First-principles data

[SG4] Au1 Ga1 Mg2 Pt1 [C2/c, #15] (remark: doubtful): energy relative to the composition-weighted average of Mg2Pt2Ga and Mg2Au2Ga in their Immm forms = -8.838 meV per atom